Formula, Space group, Case, Functional, Remark, Workfunction [eV]
Zr2ZnAl(010) surface, Amm2, 6.7 Å film, DFT (LDA), -, 3.65
RhPt2Bi4(001) surface, C2/m, 6.1 Å film, vdW-DF2, -, 4.08
YHf2N3, -, "slab model of the (11-20) surface, about 10 Å thick (on the ordered crystal's own axes), with Sc for the outermost Y", DFT-r2SCAN, -, 2.99
VGa3(100) surface, I4/mmm, 7.4 Å film, WC, -, 4.54
MgZrSb, I4/mmm, "(001) surface, 22.1 Å film", DFT-PBEsol, -, 3.57
LaNi2Zn5(010) surface, Immm, 7.2 Å film, r²SCAN+rVV10, -, 3.99
MgV2Ir3, P4/mmm, "(110) surface, 9.9 Å film", DFT-PBEsol, -, 4.71
La5FeAg2, -, "slab model of the (010) surface, about 12 Å thick (on the ordered crystal's own axes)", vdW-DF3-opt1, -, 3.22
Ba2SrTaO6(010) surface, C2/m, 12.1 Å film, DFT-r2SCAN, -, 5.35
Sc3Ga(311) surface, Pm-3m, 7.8 Å film, DFT-PBEsol, -, 3.39
ZrTa2N(100) surface, P4/nmm, 9.9 Å film, DFT-PBEsol, -, 3.62
Ru2Al3, I4/mmm, "(110) surface, 4.3 Å film", OFR2, -, 4.58
Sc4InC2S(11-20) surface, P-6m2, 5.0 Å film, DFT-HSE06, -, 3.31
LaSb, P4/mmm, "(110) surface, 8.8 Å film", MGGAC, -, 3.43
Mg3La4Y(110) surface, P4/mmm, 13.6 Å film, HSEsol, -, 3.03
ordered Ta0.75Nb0.25P(100) surface, Imm2, 4.9 Å film, DFT (LDA), -, 4.44
BaPtPdIn2(100) surface, P4/nmm, 9.5 Å film, r²SCAN+SOC, "doubtful: the cells may differ in a second way, such as a distortion that only some of them made, so their differences needn't come from the stated change", 3.44
TaRu3, -, "(0001) film, about 9 Å thick, with Rh for the outermost Ru", N12-SX, doubtful, 4.02
PtNi2Si3, R3m, "(11-20) surface, 3.7 Å film", DFT-r2SCAN, "doubtful: the cells may differ in a second way, such as a distortion that only some of them made, so their differences needn't come from the stated change", 4.86
NiBiSe, -, "(001) film, about 9 Å thick, with In for the outermost Bi", BEEF-vdW, -, 4.42
Nb3V3Pt2, R32, "(10-10) surface, 6.1 Å film", DFT-r2SCAN, -, 4.04
ZrPd4Zn5(110) surface, P4/mmm, 4.3 Å film, DFT-r2SCAN, -, 4.47
PdNiAu2Sn6(010) surface, P21/c, 6.4 Å film, DFT-r2SCAN, -, 4.37
Mg5PdAg4, -, "slab model of the (101) surface, about 13 Å thick ({510} on the underlying cubic axes), with Cu for the outermost Ag", DFT-PBEsol, -, 3.80